Compound	Symmetry	Method	Band-gap shift per unit pressure [meV/GPa]	Calculated volume deformation potential of the band gap a_V [eV]	Calculated logarithmic volume derivative of the minimum direct bandgap [eV]	Bulk modulus of elasticity [GPa]
AlCuTeS	I212121, No. 24	r²SCAN	15.6	-1.05	-1.05	67.3